1. zinc-blende GaAs (F-43m, no. 216), complex of substitutional sulfur on the arsenic site and substitutional beryllium on the gallium site, charge 0, atom: As with 1 Be at 2.30 Å and 3 Ga at 2.44 to 2.46 Å, 2.3 Å from the defect: r2SCAN ΔSCF (remark: such values missed their lab check; one k-point can split like atoms by about 0.3 eV) As 3d BE shift vs. pristine crystal -0.22 eV, As 3d BE shift due to initial-state effects, relative to the perfect lattice -0.27 eV, final-state contribution to the As 3d core-level shift relative to the perfect crystal 0.05 eV